Calculated properties

r2SCAN with HSE06's shift predicts that glassy (TiO2)0.472(HfO2)0.256(ZrO2)0.246(Al2O3)0.026 (remark: a learned potential made the glass) has a calculated Tauc gap of 4.25 eV and a refractive index at 633 nm of 2.243.